DFT results

Task: estimate the r2SCAN molecular dynamics result for the recoil ejection of AlF from the surface of initially bare α-Al2O3(0001), then modified (O replaced by 2 F: 0.7 per nm²) (kick along the outward normal to the group AlF as a whole, which has 2 Al-O and 1 Al-F bonds to the surface and whose Al lies 1.63 Å below the highest atom, 1.37 nm² cell at 0 K, one trajectory after a recoil of 15.34 eV).
Answer: mag. moment on the AlF (atomic spheres, 6.76 fs) 0.00 μB, mag. moment on the AlF (atomic spheres, 13.87 fs) 0.00 μB, mag. moment on the AlF (atomic spheres, 23.78 fs) 0.00 μB, mag. moment on the AlF (atomic spheres, 35.99 fs) 0.35 μB, mag. moment on the AlF (atomic spheres, 52.59 fs) 0.23 μB and mag. moment on the AlF (atomic spheres, 74.12 fs) 0.06 μB